BLYP run on Ga4NP2Sb(11-20) slab (space group P3m1), 9.5 Å thin film finished: ionization potential = 4.3 eV
GGA-PBEsol run on BiSeBr (bismuth selenobromide), S substituting for Se (S_Se) in a sheet, site fraction 1/12 (remark: doubtful) finished: ionization potential = 6.2 eV
HSE06 run on Hg2Zn3Te5 (space group Cm), (010) surface, 8.8 Å film finished: ionization potential = 5.6 eV
GGA-PBEsol run on Bi2ZnCaBa(100) slab (space group Cmc2_1), 4.8 Å thin film finished: ionization potential = 3.5 eV